{"formula": "TiFePt2", "case": "(100)-cut slab, thickness ≈ 8 Å, indexed as {110} in the underlying tetragonal cell, Ni substituted for the outermost Fe", "xc": "LDA", "remark": "doubtful", "computed Eg [eV]": 0.00}
{"formula": "La2ReO5", "sg": "#87", "xc": "optPBE-vdW", "computed Eg [eV]": 1.04}